With hybrid DFT (HSE06), we obtain for Sb4SeS2Te3 (Cm) (remark: doubtful: it includes the strain energy of another functional's geometry) an excess enthalpy over a mechanical mixture of P-1 Sb4Se3Te3 and P-1 Sb4S3Te3 of 0.785 meV per atom.